{"formula": "C6H7NO2S", "sg": "Pc", "xc": "r²SCAN+rVV10", "formation energy [eV per atom]": -0.26}
{"formula": "BaIn2Se4", "sg": "No. 97", "xc": "r²SCAN+rVV10", "formation energy [eV per atom]": -1.22}
{"formula": "Pd5Bi2", "sg": "No. 12", "xc": "DFT-r2SCAN", "formation energy [eV per atom]": -0.26}
{"formula": "La2Ni2Ag3", "sg": "C2/m", "xc": "DFT-r2SCAN", "formation energy [eV per atom]": -0.23}
{"formula": "Ba3Cu3Sc4O12", "sg": "No. 140", "xc": "r²SCAN+U", "formation energy [eV per atom]": -2.87}
{"formula": "NiPdCuZn", "sg": "No. 216", "xc": "DFT-r2SCAN", "formation energy [eV per atom]": -0.22}
{"formula": "ordered Ta0.7Nb0.3", "sg": "No. 11", "xc": "DFT-r2SCAN", "formation energy [eV per atom]": 0.00}
{"formula": "LiCuPu2S5", "sg": "No. 36", "xc": "DFT-r2SCAN", "formation energy [eV per atom]": -1.50}
{"formula": "Y2PtS", "sg": "No. 166", "xc": "DFT-r2SCAN", "formation energy [eV per atom]": -1.73}
{"formula": "Li6CaAmO6", "sg": "No. 163", "xc": "DFT-r2SCAN", "formation energy [eV per atom]": -2.36}
{"formula": "Li4Bi2O5", "sg": "No. 2", "xc": "DFT-r2SCAN", "formation energy [eV per atom]": -1.69}
{"formula": "PdInF6", "sg": "P-1", "xc": "DFT-r2SCAN", "formation energy [eV per atom]": -2.09}